DFT results

r2SCAN predicts that an O atom (bonded to 3 In and 1 Zn; 3.05 Å from the defect) at interstitial H (charge -1; as a hydroxyl; nearest metals Ga at 2.4 Å, Zn at 2.5 Å, Ga at 2.6 Å, Zn at 2.6 Å and Zn at 3.0 Å) in low-density amorphous structure of InGaZnO$_{4}$ at 5.24 grams per cubic centimetre (remark: not checked against measurements; a learned potential made the glass; metals trap two of the electrons, and in HSE06 such forms are almost never as stable as charge +1; includes a lasting rearrangement of the glass; without the cell's charged background, about 0.2 eV higher per unit of positive charge; with the core hole its sign may differ) has an O 1s BE shift (initial state only) vs. mean O BE of the defect-free film of -0.33 eV and an initial-state ΔBE(O 1s) vs. the same atom without the defect of -0.17 eV.